Simulation summary

## ScTe (P63/mmc)
r2SCAN+rVV10 results
density: 5.70 g cm⁻³
decomposition energy (negative if stable): 46 meV/atom
E_coh: 4.68 eV/atom
electronic DOS g(E_F): 0.58 per eV per atom
observed: ScTe (hexagonal, P63/mmc): density 5.65 g/cm³ (298 K)

## Cs2RbBi2Ta3O12 (No. 8)
r2SCAN+rVV10 results
density: 7.79 g cm⁻³
decomposition energy (negative if stable): 91 meV/atom
E_coh: 5.76 eV/atom

## Na2Nb2As2O (No. 139)
DFT (PBEsol) results
density: 5.05 g cm⁻³
decomposition energy (negative if stable): 165 meV/atom
electronic DOS g(E_F): 0.41 per eV per atom

## CdZn2O3 (Cmc21)
r2SCAN+rVV10 results
density: 6.21 g cm⁻³
decomposition energy (negative if stable): 35 meV/atom
E_coh: 3.72 eV/atom

## NiCo3As4Te4 (No. 146)
DFT (r2SCAN) results
density: 7.99 g cm⁻³
decomposition energy (negative if stable): 57 meV/atom
E_coh: 3.45 eV/atom
electronic DOS g(E_F): 0.25 per eV per atom

## CsLa3SnTe3 (No. 11)
DFT (r2SCAN) results
density: 5.50 g cm⁻³
decomposition energy (negative if stable): 14 meV/atom
E_coh: 4.41 eV/atom

## Nb2Sb3S4 (No. 11)
r2SCAN+D4 results
density: 5.42 g cm⁻³
decomposition energy (negative if stable): 43 meV/atom
electronic DOS g(E_F): 0.29 per eV per atom

## Lu2FeCo5B2 (No. 127)
DFT (r2SCAN) results
density: 10.24 g cm⁻³
E_coh: 5.24 eV/atom
electronic DOS g(E_F): 0.193 per eV per atom

## HgGaIO6 (No. 163)
r2SCAN+rVV10 results
density: 7.36 g cm⁻³
decomposition energy (negative if stable): -28 meV/atom
E_coh: 3.36 eV/atom

## TlAg2InS4 (I-4)
r2SCAN+rVV10 results
density: 5.56 g cm⁻³
decomposition energy (negative if stable): 30 meV/atom
E_coh: 3.33 eV/atom

## TiO2 (No. 12)
r2SCAN+U results
density: 4.01 g cm⁻³
decomposition energy (negative if stable): 45 meV/atom
observed: TiO2 (phase not stated): density 4.25 g/cm³ (theoretical density)

## Ca15AgO16 (No. 12)
r2SCAN0 results
density: 3.69 g cm⁻³
decomposition energy (negative if stable): 16 meV/atom

## RbLi2Sc3O6 (No. 10)
r2SCAN+rVV10 results
density: 3.81 g cm⁻³
decomposition energy (negative if stable): 70 meV/atom
E_coh: 5.95 eV/atom

## CaCo2Si2 (No. 129)
DFT (r2SCAN) results
density: 4.87 g cm⁻³
decomposition energy (negative if stable): 99 meV/atom
E_coh: 4.62 eV/atom
electronic DOS g(E_F): 0.58 per eV per atom

## PbMgTeO6 (P321)
DFT (r2SCAN) results
density: 7.03 g cm⁻³
decomposition energy (negative if stable): -33 meV/atom
E_coh: 4.19 eV/atom

## LiNiSn (No. 189)
DFT (r2SCAN) results
density: 6.56 g cm⁻³
E_coh: 3.34 eV/atom
electronic DOS g(E_F): 0.463 per eV per atom

## Ag8In3 (No. 12)
DFT (r2SCAN) results
density: 9.86 g cm⁻³
decomposition energy (negative if stable): 9 meV/atom
E_coh: 2.79 eV/atom
electronic DOS g(E_F): 0.27 per eV per atom

## Pd33Se4 (No. 38)
r2SCAN+rVV10 results
density: 10.64 g cm⁻³
decomposition energy (negative if stable): 40 meV/atom
E_coh: 4.31 eV/atom

## Ca3P2 (No. 206)
DFT (r2SCAN) results
density: 2.01 g cm⁻³
decomposition energy (negative if stable): 17 meV/atom
E_coh: 3.92 eV/atom
observed: Ca3P2 (trigonal, R3m): density 2.51 g/cm³

## FeZn2 (No. 123)
DFT (r2SCAN) results
density: 6.53 g cm⁻³
decomposition energy (negative if stable): 171 meV/atom
E_coh: 2.39 eV/atom
electronic DOS g(E_F): 0.48 per eV per atom

## CoSbSe (No. 61)
r2SCAN+rVV10 results
density: 7.95 g cm⁻³
decomposition energy (negative if stable): 5 meV/atom
E_coh: 3.82 eV/atom
observed: CoSbSe (marcasite type, Pnnm): density 7.68 g/cm³ (298 K, X-ray density)

## Mg2Si2As3P (No. 5)
DFT (r2SCAN) results
density: 3.29 g cm⁻³
decomposition energy (negative if stable): 2 meV/atom
E_coh: 3.54 eV/atom

## CuPdO2 (Pmmm)
DFT (r2SCAN) results
density: 7.20 g cm⁻³
decomposition energy (negative if stable): 35 meV/atom
E_coh: 4.10 eV/atom
electronic DOS g(E_F): 0.16 per eV per atom

## K2ZrO2(O2) (No. 2), spin-unpolarized
DFT (r2SCAN) results
density: 3.30 g cm⁻³
E_coh: 4.99 eV/atom

## RbK3Lu3HfO7N (No. 31)
r2SCAN+rVV10 results
density: 7.08 g cm⁻³
decomposition energy (negative if stable): 26 meV/atom
E_coh: 5.86 eV/atom

## Hf2TiSnO8 (No. 3)
r2SCAN+rVV10 results
density: 7.84 g cm⁻³
decomposition energy (negative if stable): 39 meV/atom
E_coh: 6.94 eV/atom

## Sc2HfC3 (Immm)
DFT (r2SCAN) results
density: 6.65 g cm⁻³
decomposition energy (negative if stable): 188 meV/atom
E_coh: 6.78 eV/atom
electronic DOS g(E_F): 0.48 per eV per atom

## Li2MgZn5In10Te4Se18 (No. 5)
r2SCAN+rVV10 results
density: 5.13 g cm⁻³
decomposition energy (negative if stable): 55 meV/atom
E_coh: 3.19 eV/atom

## Ta2Nb2C3As2 (No. 194)
DFT (r2SCAN) results
density: 9.93 g cm⁻³
E_coh: 6.89 eV/atom
electronic DOS g(E_F): 0.332 per eV per atom

## Fe6CoGe (No. 123)
DFT (r2SCAN) results
density: 8.16 g cm⁻³
decomposition energy (negative if stable): 31 meV/atom
E_coh: 4.65 eV/atom
electronic DOS g(E_F): 0.56 per eV per atom

## Ti4Ag4C3 (No. 166)
DFT (r2SCAN) results
density: 7.24 g cm⁻³
decomposition energy (negative if stable): 32 meV/atom
E_coh: 5.39 eV/atom
electronic DOS g(E_F): 0.31 per eV per atom

## LaPd5Te2 (No. 139)
DFT (r2SCAN) results
density: 9.02 g cm⁻³
decomposition energy (negative if stable): 308 meV/atom
E_coh: 4.02 eV/atom
electronic DOS g(E_F): 0.68 per eV per atom